First-principles data

- orthorhombic Sc2FeRuIn2 intermetallic [#38], +2.4% uniaxial strain along [100]: HSE06 (remark: without LO-TO splitting) highest zone-center phonon 291 cm⁻¹
- rhombohedral PdPt2Sb2 (palladium platinum antimonide) [#166], +2% uniaxial strain along [1-100]: WC density of states within about 0.2 eV of the Fermi level 0.372 states/eV per atom
- cubic LiHfRhSi (lithium hafnium rhodium silicide) [#216]: PBEsol+DMFT largest lasting moment of a d shell in the paramagnet 0.000 μB, largest instantaneous moment of a d shell 1.204 μB
- monoclinic Ga3AlAsSb2P [#6]: rSCAN (remark: doubtful) hole mass (harmonic mean over directions) 0.275 m_e
- orthorhombic MnAu2 intermetallic [#71]: OFR2 volume 16.2 Å³ per atom
- Zn3CdSSe2Te [Pm]: PET-OMat-S+D3(BJ) (machine-learned potential) shear modulus (Hill average) 21.22 GPa, Young's modulus (Hill average) 56.46 GPa, highest zone-centre vibration of the computed cell 272.0 cm⁻¹, energy of mixing from Cd4SSe2Te and Zn4SSe2Te in the Amm2 structure 16.90 meV/atom, Poisson's ratio (Hill average) 0.330, longitudinal speed of sound in a polycrystal 3.985 km/s
- monoclinic Y4TeSe3At4 [#8]: HSE06+D3(BJ) (remark: doubtful) electron effective mass 0.75 electron masses
- rhombohedral MgCd2Zn2Te5 (magnesium cadmium zinc telluride) [#160]: HSE06 volume 32.5 Å³ per atom
- tetragonal TiCuGeSi [#129]: r2SCAN density of states within about 0.2 eV of the Fermi level 0.489 states/eV per atom
- orthorhombic La2NiZn intermetallic [#38], +3% biaxial strain in the (001) plane: HISS calculated band gap 0.00 eV
- hexagonal CaAuB (calcium gold boride) [#187]: HSE06 calculated band gap 0.00 eV
- trigonal LiSrCuF6 (lithium strontium copper fluoride) [#149]: HSE06 lowest optical phonon at the zone centre (negative if imaginary) 95.62 cm⁻¹
- trigonal Sn2GeSi9 [#156], +1.2% uniaxial strain along [0001]: PBEsol calculated band gap 0.00 eV
- orthorhombic LaPdZn2Al intermetallic [#44]: HSEsol volume 19.5 Å³ per atom
- orthorhombic InAsS3 [#36]: optB88-vdW volume 22.3 Å³ per atom
- trigonal Sn2Si3C4Ge [#156]: PBEsol (remark: without LO-TO splitting) highest zone-center phonon 802 cm⁻¹
- tetragonal Fe6ZnGe (iron zinc germanide) [#123]: r2SCAN+rVV10 magnetic moment 1.83 μB per atom
- VRhSb [F-43m], at 2.5 GPa: TM volume 17.9 Å³ per atom
- rhombohedral B2AsP [#160], 2 + 2 superlattice: r2SCAN0 calculated band gap 2.54 eV
- CrB-type SrSi: r2SCAN (remark: without LO-TO splitting) highest zone-center phonon 341 cm⁻¹
- LiNbO3-type ZnSnO3: HSE06 calculated band gap 3.14 eV; vs experiment: band gap = 3.4 eV
- tetragonal RbNaZnSe2 (rubidium sodium zinc selenide) [#119]: mBEEF volume 27.6 Å³ per atom
- tetragonal Mg2Zr2Cd intermetallic [#139], on the lattice of Mg2Zr2Zn: r2SCAN mean distance to the nearest neighbour 3.012 Å, mean distance from the Cd site to its 12 nearest neighbours 3.080 Å
- monoclinic Rh3PdGa2 intermetallic [#10]: HSE06 density of states within about 0.2 eV of the Fermi level 0.420 states/eV per atom